Simulation summary

compound & symmetry & functional & density of states at the Fermi level [per eV per atom] \\
\hline
Zn5Cu12Sr2 & R-3m, #166 & r²SCAN & 0.38 \\
Pd2RhSi & Fmmm & r²SCAN & 0.59 \\
PdSrN & P4_2/mmc, #131 & r²SCAN & 0.40 \\
YCu3Rh4O12 & Im-3 & r2SCAN+U & 0.17 \\